DFT results

At the PBEsol ΔSCF on r2SCAN+rVV10 geometries level, a surface Ti atom (bonded to 5 O, and to O of the adsorbate; 0.7 Å below the adsorbate-free surface's top heavy atom) beside intact adsorbed iPrOH on bare anatase TiO2(101) (coverage 0.86 per nm²) (remark: less sure for a transition metal in a compound) shows a Ti 2p3/2 CLS relative to the substrate component of 0.04 eV.